Calculated properties

Crystal & Space group & Case & Theory & Lowest optical phonon at the zone centre (negative if imaginary) [cm⁻¹] \\
\hline
Pb2TiRuO6 & P4/mmm & - & PET-OMat-S (machine-learned potential) & -101.7 \\
rhombohedral SnTe & - & - & r2SCAN+rVV10 & 45.22 \\
hexagonal InGaO3 & P63/mmc & at 3 GPa & PET-OMAD-S+D3(BJ) (machine-learned potential) & 84.08 \\
Cd2SeTe & P3m1 & at 2 GPa & DFT-LDA & 20.78 \\